| formula | space group | system | functional | remark | result |
|---|---|---|---|---|---|
| orthorhombic CsGe3P3 | Pmc2_1, #26 | - | LDA | - | harmonic mean of the directional hole effective masses 1.022 m_e |
| rhombohedral NaAuC2N2 | R-3, #148 | under 2.5 GPa pressure | optB88-vdW | doubtful | harmonic mean of the directional hole effective masses 0.251 m_e |
| orthorhombic WMo3Te8 | Pmm2, #25 | - | GGA-PBEsol | doubtful | harmonic mean of the directional hole effective masses 1.455 m_e |
| orthorhombic CsYCdSe3 | Cmcm, #63 | strained +2.4% in shear between [010] and [001] | LDA | - | harmonic mean of the directional hole effective masses 0.415 m_e; strain-induced change in total energy 0.616 meV/atom; shear component of the stress tensor 0.285 GPa |
| monoclinic GaAlO3 | - | +1.6% [100] uniaxial strain, lateral dimensions fixed | GGA-PBEsol | - | harmonic mean of the directional hole effective masses 4.527 m_e; strain-induced change in total energy 1.912 meV/atom; stress along the uniaxial loading direction (positive for tension) 3.741 GPa |
| hexagonal PbZnS2 | P-6m2, #187 | - | vdW-DF-cx | - | harmonic mean of the directional hole effective masses 1.145 m_e |
| trigonal K3NaTe2O6 | P-3, #147 | - | r²SCAN | - | harmonic mean of the directional hole effective masses 2.092 m_e |
| tetragonal Cs2BaV4O12 | P4/mmm, #123 | - | GGA-PBEsol | - | harmonic mean of the directional hole effective masses 2.780 m_e |
| tetragonal CdSn2ZnO4 | P4mm, #99 | keeping the MgSn2ZnO4 lattice | LDA | - | harmonic mean of the directional hole effective masses 0.577 m_e |
| tetragonal RbInS2 | I-42d, #122 | under 3 GPa pressure | LDA | - | harmonic mean of the directional hole effective masses 0.558 m_e |
| monoclinic BaZnOSe | Pm, #6 | (001)-plane biaxial strain: +1.5% | PW91 | - | harmonic mean of the directional hole effective masses 0.706 m_e |
| LiNbO3 | C2/m | -0.75% biaxial strain in the (010) plane | LDA | - | harmonic mean of the directional hole effective masses 1.540 m_e |
| rhombohedral HfZrNi2Sn2 | R3m, #160 | uniaxial strain ∥ [0001]: +1% | LDA | - | harmonic mean of the directional hole effective masses 0.584 m_e; strain-induced change in total energy 1.055 meV/atom; stress along the uniaxial loading direction (positive for tension) 1.981 GPa |
| half-Heusler TaFeSb | - | - | r²SCAN | - | harmonic mean of the directional hole effective masses 0.924 m_e; Voigt–Reuss–Hill shear modulus 98.11 GPa; Young's modulus (Voigt–Reuss–Hill average) 251.1 GPa; elastic stiffness constant C11 358.7 GPa; elastic stiffness constant C12 105.4 GPa |
| orthorhombic Cs2TeSe2 | Cmc2_1, #36 | +1.6% [010] uniaxial strain, lateral dimensions fixed | PW91 | - | harmonic mean of the directional hole effective masses 1.606 m_e |
| HfSiN2O | Cc | - | r²SCAN | doubtful | harmonic mean of the directional hole effective masses 1.969 m_e |
| hexagonal Ga2SeS | P6_3mc, #186 | (0001)-plane biaxial strain: -1% | PBE+D3(BJ) | - | harmonic mean of the directional hole effective masses 0.341 m_e; strain-induced change in total energy 2.023 meV/atom; mean in-plane stress σ_∥ (positive = tensile) -1.276 GPa |
| trigonal GeSi5C6 | P3m1, #156 | - | GFN1-xTB (tight binding) | - | harmonic mean of the directional hole effective masses 0.944 m_e |
| Sb4Se3Te3 | - | two-dimensional crystal, in-plane ε_xx = ε_yy = +1.5% | GGA-PBEsol | - | harmonic mean of the directional hole effective masses 0.463 m_e; strain-induced change in total energy 3.219 meV/atom; avg. in-plane σ_2D (tension > 0) 1.194 N/m |
| monoclinic AgMgBO3 | C2/c, #15 | keeping the NaMgBO3 lattice | r2SCAN+rVV10 | - | harmonic mean of the directional hole effective masses 1.312 m_e |
| α-NaS | P-62m, #189 | - | GGA-PBEsol | - | harmonic mean of the directional hole effective masses 0.986 m_e |
| MgZnSn2O6 | Pmc21 | - | LDA | doubtful | harmonic mean of the directional hole effective masses 1.182 m_e |
| monoclinic InGaAl2O6 | Cm, #8 | - | PBE+D3(BJ) | - | harmonic mean of the directional hole effective masses 3.569 m_e |
| rhombohedral YSc2Al2N5 | R3m, #160 | - | GGA-PBE | doubtful: the gap is so narrow that the bands may be inverted | harmonic mean of the directional hole effective masses 0.406 m_e |
| tetragonal PbAl2HfO6 | P4/mmm, #123 | under 6 GPa pressure | GGA-PBEsol | - | harmonic mean of the directional hole effective masses 0.449 m_e |
| orthorhombic SeMoO6 | Cmmm, #65 | - | r²SCAN | doubtful | harmonic mean of the directional hole effective masses 1.944 m_e |
| monoclinic Pb2SeTe | Pm, #6 | +3% equibiaxial strain in (010), other strain components zero | GGA-PBE | - | harmonic mean of the directional hole effective masses 0.232 m_e; mean in-plane stress σ_∥ (positive = tensile) 1.715 GPa |
| trigonal HfZrSnO6 | P3m1, #156 | - | GGA-PBE | - | harmonic mean of the directional hole effective masses 0.992 m_e |
| GeBi2Te4 | - | sheet, -0.8% uniaxial strain in its plane, at right angles to a shortest lattice vector | GGA-PBE | doubtful: the k-points may have missed a band edge, or a crossing of bands | harmonic mean of the directional hole effective masses 0.451 m_e |
| InS | - | two-dimensional crystal, uniaxial ΔL/L_0 = +0.8% along the in-plane direction orthogonal to a shortest lattice vector | r2SCAN+D4 | doubtful | harmonic mean of the directional hole effective masses 3.496 m_e |
| monoclinic ZrO2 | P2_1/c, #14 | keeping the TiO2 lattice | SCAN | doubtful | harmonic mean of the directional hole effective masses 1.130 m_e |
| Al4GaP4Sb | Cm | -3% biaxial strain in the (001) plane | GGA-PBE | doubtful: the gap is so narrow that the bands may be inverted | harmonic mean of the directional hole effective masses 0.314 m_e |